Calculated properties

With HSE06+SOC, we obtain for mobile holes (h⁺) in InSnF3 [Cm, monoclinic] a S at carrier concentration 1e+18 cm⁻³ and T = 900 K of 620 uV/K, a S at carrier concentration 1e+19 cm⁻³ and T = 900 K of 422 uV/K, a S at carrier concentration 1e+20 cm⁻³ and T = 900 K of 231 uV/K and a S at carrier concentration 1e+21 cm⁻³ and T = 900 K of 84 uV/K.

With DFT-r2SCAN, we obtain for CdS [R3m, rhombohedral] (remark: signs depend on the cell's orientation) a second harmonic generation (SHG) coefficient d33 of 14.8 pm/V, a second harmonic generation (SHG) coefficient d31 of -7.69 pm/V and a second harmonic generation (SHG) coefficient d22 of -6.20 pm/V.

With r²SCAN+SOC, we obtain for mobile holes (h⁺) in TlAgS [Pnma, orthorhombic] (remark: The undoped crystal's own electrons and holes change the coefficient by 10 μV/K or more up to 10¹⁸ per cm³ at 600 K and up to 10¹⁹ at 900 K, and the second set's often at heavier doping and lower temperature too. Those values, of which some even have their sign reversed, hang on the gap, and on giving electrons and holes the same relaxation time. r2SCAN usually makes a gap too narrow. HSE06 gives these bands a gap of 0.98 eV) a largest ratio of power factor to scattering time at room temperature of 9.9 ×10¹⁰ W/(m K² s), a largest ratio of power factor to scattering time at 600 K of 30 ×10¹⁰ W/(m K² s) and a largest ratio of power factor to scattering time at 900 K of 54 ×10¹⁰ W/(m K² s).

Calculations on antifluorite Rh2P with DFT-r2SCAN yield a highest phonon energy ħω_max of 52 meV.